DFT results

- breaking of the silicon–silicon bond in SiH2(OH)-Si(SiH3)2GeH3 (a molecular model of SiGe) by the HF2⁻ ion in water, 3 further explicit waters, etchant at 1 mol/L, associative path: ωB97M-V/C-PCM//B3LYP-D4 (remark: this method missed its lab check; the change with temperature is unreliable; rough, as its top isn't a saddle) common logarithm of the transition-state theory (TST) rate per bond per second in 1 molar etchant at 80 °C -2.1
- Ge-H bond cleavage in Ge(SiH3)2(OH)-H (SiGe cluster model) by aqueous HF2⁻, 3 further explicit waters, etchant at 1 mol/L, direct path with no adduct: PBE0-D3(BJ)/SMD//B3LYP-D4 (remark: this method missed its lab check; the change with temperature is unreliable; ωB97M-V's barriers for Ge and SiGe are far above those from measured etch rates) common logarithm of the transition-state theory (TST) rate per bond per second in 1 molar etchant at 80 °C -4.6
- F⁻-induced Si–O bond scission in the SiO2 model cluster Si(OH)3-OSiH3 in water, 6 further explicit waters, etchant at 1 mol/L, associative path: ωB97M-V/C-PCM//B3LYP-D4 (remark: this method missed its lab check; the change with temperature is unreliable) common logarithm of the transition-state theory (TST) rate per bond per second in 1 molar etchant at 80 °C 3.0
- Si-Si scission by HF(aq) (Si model cluster: Si(SiH3)(OH)2-SiH3), 3 further explicit waters, etchant at 1 mol/L, associative path: PBE0-D3(BJ)/SMD//B3LYP-D4 (remark: this method missed its lab check; the change with temperature is unreliable) common logarithm of the transition-state theory (TST) rate per bond per second in 1 molar etchant at 80 °C 0.5
- aqueous cleavage of the Si-O bond of Si(CH3)2-O in the ring Si(CH3)2O(SiH2O)2 (a cluster model of a low-k organosilicate) by water, 3 further explicit waters, in pure water, direct path with no adduct: LC-ωPBE-D3(BJ)/SMD//B3LYP-D4 (remark: this method missed its lab check; the change with temperature is unreliable) log10 of the pseudo-first-order Eyring rate constant per bond in s⁻¹ at 80 °C in pure water -8.2, log10 of the pseudo-first-order Eyring rate constant per bond in s⁻¹ at 160 °C in pure water -5.8
- water attack on cluster-modeled SiGe (GeH(GeH3)(SiH3)-SiH3) with Ge-Si bond rupture in aqueous solution, 3 further explicit waters, in pure water, direct path with no adduct: LC-ωPBE-D3(BJ)/SMD//B3LYP-D4 (remark: this method missed its lab check; the change with temperature is unreliable; ωB97M-V's barriers for Ge and SiGe are far above those from measured etch rates) log10 of the pseudo-first-order Eyring rate constant per bond in s⁻¹ at 80 °C in pure water -19.2, log10 of the pseudo-first-order Eyring rate constant per bond in s⁻¹ at 160 °C in pure water -14.6
- F⁻-induced Si–N bond scission in the SiCN model cluster Si(OH)3-NHSi(CH3)3 in water, 3 further explicit waters, etchant at 1 mol/L, associative path: ωB97M-V/C-PCM//B3LYP-D4 (remark: this method missed its lab check; the change with temperature is unreliable; ωB97M-V's Si-N barriers are far below those from measured etch rates) common logarithm of the transition-state theory (TST) rate per bond per second in 1 molar etchant at 80 °C 0.9
- Si-N scission by HF (aqueous, H-rich nitride or polysilazane cluster model SiH3-NHSiH3), 3 further explicit waters, etchant at 1 mol/L, associative path: LC-ωPBE-D3(BJ)/SMD//B3LYP-D4 (remark: this method missed its lab check; the change with temperature is unreliable; ωB97M-V's Si-N barriers are far below those from measured etch rates) common logarithm of the transition-state theory (TST) rate per bond per second in 1 molar etchant at 80 °C 3.2